First-principles data

Compound & System & Theory & Remark & Si–H distance in the transition state, breaking bond [Å] & Imaginary frequency of the transition state (magnitude, rigid slab) [cm-1] & net QTAIM charge on the adsorbate in the transition state [e] & ZPVE correction to the forward barrier height [eV] \\
\hline
reaction SiH3CH3* → SiH2CH3* + H* on Si-terminated PtSi(011) (axes b < a < c) precovered with 3.8 CH3 per nm² & 1.58 nm² cell & rev-vdW-DF2 & - & 1.71 & 241 & -0.21 & -0.05 \\
dissociation of adsorbed SiH$_3$N(CH$_3$)$_2$ into adsorbed SiH$_2$N(CH$_3$)$_2$ and adsorbed H on the Si-terminated (111) surface of CoSi$_2$ precovered with 3.4 ethylcyclopentadienyl (EtCp) per nm² & 1.49 nm² cell & rev-vdW-DF2 & the layer has a lower arrangement that the search missed; the barrier may be too high, as the path starts above the reactants' lowest state & 1.66 & 276 & -0.30 & -0.05 \\
the reaction Si2H6* → SiH3SiH2* + H* on Ru(0001) precovered with 5.9 Cl per nm² & 1.02 nm² cell & rev-vdW-DF2 & - & 2.42 & 238 & 0.60 & -0.04 \\